First-principles data

Crystal & Case & Functional & Remark & Result \\
\hline
gaseous GeCl(OH)2 & name: chlorodihydroxogermanium & binary-encounter-Bethe (BEB) theory on Hartree-Fock orbitals with an ωB97M-V threshold & this method missed its lab check & peak value of the total electron ionisation cross-section Q$_{ion}$ 9.19 Å² \\
gaseous Ni(CO)2(NCMe) & name: (acetonitrile)dicarbonylnickel & binary-encounter-Bethe (BEB) theory on G0W0 levels//ωB97X-D3(BJ) & not checked against measurements & peak value of the total electron ionisation cross-section Q$_{ion}$ 16.6 Å²; energy of the electron-impact ionisation cross-section maximum 96 eV \\
gaseous IrCl3(OH) & name: trichloro(hydroxo)iridium & binary-encounter-Bethe (BEB) theory on G0W0 levels//ωB97X-D3(BJ) & not checked against measurements & peak value of the total electron ionisation cross-section Q$_{ion}$ 17.7 Å²; energy of the electron-impact ionisation cross-section maximum 74 eV \\
gaseous CoCp(C2Me2)(CO) & name: (2-butyne)(carbonyl)(cyclopentadienyl)cobalt & binary-encounter-Bethe (BEB) theory on G0W0 levels//ωB97X-D3(BJ) & not checked against measurements & peak value of the total electron ionisation cross-section Q$_{ion}$ 30.0 Å²; energy of the electron-impact ionisation cross-section maximum 81 eV \\
gaseous V(O)Me & name: methyloxovanadium & binary-encounter-Bethe (BEB) theory on G0W0 levels//ωB97X-D3(BJ) & not checked against measurements & peak value of the total electron ionisation cross-section Q$_{ion}$ 9.52 Å²; energy of the electron-impact ionisation cross-section maximum 79 eV \\
gaseous Ru(acac)(CO)2 & name: (acetylacetonato)dicarbonylruthenium & binary-encounter-Bethe (BEB) theory on G0W0 levels//ωB97X-D3(BJ) & not checked against measurements & peak value of the total electron ionisation cross-section Q$_{ion}$ 28.0 Å²; energy of the electron-impact ionisation cross-section maximum 82 eV \\
gaseous Cu(OiPr) & name: isopropoxocopper & binary-encounter-Bethe (BEB) theory on G0W0 levels//ωB97X-D3(BJ) & not checked against measurements & peak value of the total electron ionisation cross-section Q$_{ion}$ 14.8 Å²; energy of the electron-impact ionisation cross-section maximum 88 eV \\
gaseous PCl2(NCO) & name: dichloro(isocyanato)phosphine & binary-encounter-Bethe (BEB) theory on G0W0 levels//ωB97X-D3(BJ) & this method missed its lab check & peak value of the total electron ionisation cross-section Q$_{ion}$ 14.2 Å² \\
gaseous AlH3(C2H4) & name: (ethylene)trihydridoaluminium & binary-encounter-Bethe (BEB) theory on G0W0 levels//ωB97X-D3(BJ) & this method missed its lab check & peak value of the total electron ionisation cross-section Q$_{ion}$ 10.0 Å² \\
gaseous Se(NCO)2 & name: bis(isocyanato)selenium & binary-encounter-Bethe (BEB) theory on G0W0 levels//ωB97X-D3(BJ) & this method missed its lab check & peak value of the total electron ionisation cross-section Q$_{ion}$ 12.8 Å² \\
gaseous BCpCl2 & name: dichloro(cyclopentadienyl)borane & binary-encounter-Bethe (BEB) theory on Hartree-Fock orbitals with an ωB97M-V threshold & this method missed its lab check & peak value of the total electron ionisation cross-section Q$_{ion}$ 18.1 Å² \\
gaseous Y(OH)3 & name: trihydroxoyttrium & binary-encounter-Bethe (BEB) theory on G0W0 levels//ωB97X-D3(BJ) & not checked against measurements & peak value of the total electron ionisation cross-section Q$_{ion}$ 11.2 Å²; energy of the electron-impact ionisation cross-section maximum 86 eV \\
gaseous GeMe3(O2CH) & name: (formato)trimethylgermane & binary-encounter-Bethe (BEB) theory on Hartree-Fock orbitals with an ωB97M-V threshold & this method missed its lab check & peak value of the total electron ionisation cross-section Q$_{ion}$ 16.0 Å² \\
gaseous RuCpCl(CO) & name: carbonylchloro(cyclopentadienyl)ruthenium & binary-encounter-Bethe (BEB) theory on G0W0 levels//ωB97X-D3(BJ) & not checked against measurements & peak value of the total electron ionisation cross-section Q$_{ion}$ 24.5 Å²; energy of the electron-impact ionisation cross-section maximum 74 eV \\
gaseous In(SH)2 & name: bis(sulfanyl)indium & binary-encounter-Bethe (BEB) theory on G0W0 levels//ωB97X-D3(BJ) & this method missed its lab check & peak value of the total electron ionisation cross-section Q$_{ion}$ 13.3 Å² \\
gaseous SO2Cl & name: chlorodioxosulfur & binary-encounter-Bethe (BEB) theory on G0W0 levels//ωB97X-D3(BJ) & this method missed its lab check & peak value of the total electron ionisation cross-section Q$_{ion}$ 8.72 Å² \\
gaseous InFI2 & name: fluorodiiodoindium & binary-encounter-Bethe (BEB) theory on Hartree-Fock orbitals with an ωB97M-V threshold & this method missed its lab check & peak value of the total electron ionisation cross-section Q$_{ion}$ 13.8 Å² \\
gaseous PH(NHMe)2 & name: bis(methylamino)phosphine & binary-encounter-Bethe (BEB) theory on G0W0 levels//ωB97X-D3(BJ) & this method missed its lab check & peak value of the total electron ionisation cross-section Q$_{ion}$ 15.6 Å² \\
gaseous GaHCl & name: chlorohydridogallium & binary-encounter-Bethe (BEB) theory on G0W0 levels//ωB97X-D3(BJ) & this method missed its lab check & peak value of the total electron ionisation cross-section Q$_{ion}$ 7.24 Å² \\
gaseous InMe2(NiPr2) & name: (diisopropylamido)dimethylindium & binary-encounter-Bethe (BEB) theory on Hartree-Fock orbitals with an ωB97M-V threshold & this method missed its lab check & peak value of the total electron ionisation cross-section Q$_{ion}$ 28.5 Å² \\
gaseous AsH(iPr) & name: hydrido(isopropyl)arsenic & binary-encounter-Bethe (BEB) theory on G0W0 levels//ωB97X-D3(BJ) & this method missed its lab check & peak value of the total electron ionisation cross-section Q$_{ion}$ 13.6 Å² \\
gaseous AlMe(NHMe) & name: methyl(methylamido)aluminium & binary-encounter-Bethe (BEB) theory on Hartree-Fock orbitals with an ωB97M-V threshold & this method missed its lab check & peak value of the total electron ionisation cross-section Q$_{ion}$ 11.6 Å² \\
gaseous SbMe2(NHtBu) & name: (tert-butylamido)dimethylantimony & binary-encounter-Bethe (BEB) theory on Hartree-Fock orbitals with an ωB97M-V threshold & this method missed its lab check & peak value of the total electron ionisation cross-section Q$_{ion}$ 23.5 Å² \\
gaseous VI3 & name: vanadium triiodide & binary-encounter-Bethe (BEB) theory on G0W0 levels//ωB97X-D3(BJ) & not checked against measurements & peak value of the total electron ionisation cross-section Q$_{ion}$ 19.7 Å²; energy of the electron-impact ionisation cross-section maximum 57 eV \\
gaseous SeCl(OEt) & name: chloro(ethoxo)selenium & binary-encounter-Bethe (BEB) theory on G0W0 levels//ωB97X-D3(BJ) & this method missed its lab check & peak value of the total electron ionisation cross-section Q$_{ion}$ 15.0 Å² \\
gaseous PH2(vinyl) & name: vinylphosphine & binary-encounter-Bethe (BEB) theory on G0W0 levels//ωB97X-D3(BJ) & this method missed its lab check & peak value of the total electron ionisation cross-section Q$_{ion}$ 9.78 Å² \\
gaseous Sn(SiH3)2 & name: bis(silyl)tin & binary-encounter-Bethe (BEB) theory on Hartree-Fock orbitals with an ωB97M-V threshold & this method missed its lab check & peak value of the total electron ionisation cross-section Q$_{ion}$ 14.1 Å² \\
gaseous NiCl2(NH3) & name: amminedichloronickel & binary-encounter-Bethe (BEB) theory on G0W0 levels//ωB97X-D3(BJ) & not checked against measurements & peak value of the total electron ionisation cross-section Q$_{ion}$ 13.1 Å²; energy of the electron-impact ionisation cross-section maximum 81 eV \\
gaseous AlCpH2 & name: (cyclopentadienyl)dihydridoaluminium & binary-encounter-Bethe (BEB) theory on Hartree-Fock orbitals with an ωB97M-V threshold & this method missed its lab check & peak value of the total electron ionisation cross-section Q$_{ion}$ 14.3 Å² \\
gaseous IrOF3 & name: trifluorooxoiridium & binary-encounter-Bethe (BEB) theory on G0W0 levels//ωB97X-D3(BJ) & not checked against measurements & peak value of the total electron ionisation cross-section Q$_{ion}$ 9.84 Å²; energy of the electron-impact ionisation cross-section maximum 106 eV \\
gaseous SeF3 & name: selenium trifluoride & binary-encounter-Bethe (BEB) theory on G0W0 levels//ωB97X-D3(BJ) & this method missed its lab check & peak value of the total electron ionisation cross-section Q$_{ion}$ 6.99 Å² \\
gaseous Si(NH3) & name: amminesilicon & binary-encounter-Bethe (BEB) theory on Hartree-Fock orbitals with an ωB97M-V threshold & this method missed its lab check & peak value of the total electron ionisation cross-section Q$_{ion}$ 8.67 Å² \\